DFT results

compound  space group  case  theory  N↑ − N↓ summed over all B atoms [electrons]  N↑ − N↓ summed over all Mn atoms [electrons]  N↑ − N↓ summed over all N atoms [electrons]
BN  F-43m  Mn on B's site, charge +1, spin 1/2, about D2d symmetry  HSE06 hybrid DFT  0.07  1.04  -0.11